Computed values

formula  symmetry  theory  result  experimental value
strontium magnesium nitride SrMgN  Cmcm, orthorhombic  r²SCAN  calculated density 3.09 g cm⁻³; E_compound − E_competing phases 20 meV atom⁻¹; cohesive energy per atom 3.48 eV/atom; density of states at the Fermi level 0.29 per eV per atom  -
Cu2InSe3  Cc  r²SCAN  calculated density 5.77 g cm⁻³; E_compound − E_competing phases -6 meV atom⁻¹; cohesive energy per atom 3.41 eV/atom; density of states at the Fermi level 0.47 per eV per atom  -
chromium zirconium telluride CrZrTe4  P2/m, monoclinic  r²SCAN+rVV10  calculated density 6.33 g cm⁻³; E_compound − E_competing phases 51 meV atom⁻¹; cohesive energy per atom 3.97 eV/atom; density of states at the Fermi level 0.38 per eV per atom  -
lutetium magnesium telluride Lu2MgTe4  Fd-3m, cubic  r²SCAN  calculated density 6.20 g cm⁻³; E_compound − E_competing phases 0 meV atom⁻¹; cohesive energy per atom 4.20 eV/atom  -
AsSbTe3  P2_1/m, monoclinic  r²SCAN+rVV10  calculated density 6.18 g cm⁻³; E_compound − E_competing phases 14 meV atom⁻¹; cohesive energy per atom 2.73 eV/atom  -
Ca3Si2P4  P21/c  r²SCAN+rVV10  calculated density 2.56 g cm⁻³; E_compound − E_competing phases -69 meV atom⁻¹; cohesive energy per atom 4.43 eV/atom  -
Pd-Au compound PdAu3  I4/mmm, tetragonal  r²SCAN  calculated density 17.21 g cm⁻³; E_compound − E_competing phases -1 meV atom⁻¹; cohesive energy per atom 3.68 eV/atom; density of states at the Fermi level 0.30 per eV per atom  -
rubidium lithium chromium oxide RbLiCrO4  P31c, trigonal  r²SCAN  calculated density 3.02 g cm⁻³; E_compound − E_competing phases -11 meV atom⁻¹; cohesive energy per atom 4.61 eV/atom  -
hafnium aluminum nitride Hf5Al3N  P6_3/mcm, hexagonal  r²SCAN  calculated density 10.33 g cm⁻³; E_compound − E_competing phases 50 meV atom⁻¹; cohesive energy per atom 6.01 eV/atom; density of states at the Fermi level 0.56 per eV per atom  -
CaTeO4 (calcium tellurate)  Pbcn, orthorhombic  r²SCAN  calculated density 4.65 g cm⁻³; E_compound − E_competing phases -50 meV atom⁻¹; cohesive energy per atom 4.59 eV/atom  -
Y3GaO  Cmcm  r²SCAN  calculated density 5.55 g cm⁻³; E_compound − E_competing phases 36 meV atom⁻¹; cohesive energy per atom 5.19 eV/atom; density of states at the Fermi level 0.51 per eV per atom  -
brannerite-type magnesium metavanadate  -  r²SCAN+U  calculated density 3.65 g cm⁻³; E_compound − E_competing phases 12 meV atom⁻¹  -
AsCa4Si  I4mm, tetragonal  r²SCAN+rVV10  calculated density 2.67 g cm⁻³; E_compound − E_competing phases 102 meV atom⁻¹; cohesive energy per atom 3.56 eV/atom; density of states at the Fermi level 0.16 per eV per atom  -
LiBa2AlSi2  Ibam  r²SCAN+rVV10  calculated density 3.86 g cm⁻³; E_compound − E_competing phases -36 meV atom⁻¹; cohesive energy per atom 3.73 eV/atom; density of states at the Fermi level 0.08 per eV per atom  -
GeTeZr2  R3m, rhombohedral  r²SCAN+rVV10  calculated density 7.07 g cm⁻³; E_compound − E_competing phases 19 meV atom⁻¹; cohesive energy per atom 5.60 eV/atom; density of states at the Fermi level 0.10 per eV per atom  -
NaCaBiF6  P3  r²SCAN  calculated density 5.56 g cm⁻³; E_compound − E_competing phases -4 meV atom⁻¹; cohesive energy per atom 4.45 eV/atom  -
hexagonal Mn3Sn  -  r²SCAN  calculated density 7.13 g cm⁻³; E_compound − E_competing phases 17 meV atom⁻¹; cohesive energy per atom 3.28 eV/atom; density of states at the Fermi level 0.73 per eV per atom  -
Ru-Ag-Sn compound RuAgSn4  I422, tetragonal  r²SCAN+rVV10  calculated density 9.17 g cm⁻³; E_compound − E_competing phases 121 meV atom⁻¹; cohesive energy per atom 3.95 eV/atom; density of states at the Fermi level 0.32 per eV per atom  -
wurtzite-derived cadmium germanium nitride  -  r²SCAN  calculated density 6.74 g cm⁻³; E_compound − E_competing phases -7 meV atom⁻¹; cohesive energy per atom 3.74 eV/atom  -
Y-Hf-Sn compound YHfSn  I4/mmm, tetragonal  r²SCAN  calculated density 8.25 g cm⁻³; E_compound − E_competing phases 47 meV atom⁻¹; cohesive energy per atom 5.18 eV/atom; density of states at the Fermi level 0.58 per eV per atom  -
Mn2ORa2Sb2  P6_3/mmc, hexagonal  r²SCAN+rVV10  calculated density 6.78 g cm⁻³; E_compound − E_competing phases -21 meV atom⁻¹; cohesive energy per atom 3.97 eV/atom  -
BiCa5Ge2  I4/mcm, tetragonal  r²SCAN  calculated density 4.01 g cm⁻³; E_compound − E_competing phases -14 meV atom⁻¹; cohesive energy per atom 3.42 eV/atom; density of states at the Fermi level 0.06 per eV per atom  -
FeP3O9 (iron(III) metaphosphate)  Cc, monoclinic  r²SCAN+U  calculated density 3.05 g cm⁻³; E_compound − E_competing phases -67 meV atom⁻¹  FeP3O9 (amorphous): density 2.8 g/cm³ (melt-quenched glass)
HfZrO4  P21  r²SCAN  calculated density 8.20 g cm⁻³; E_compound − E_competing phases 19 meV atom⁻¹; cohesive energy per atom 7.66 eV/atom  -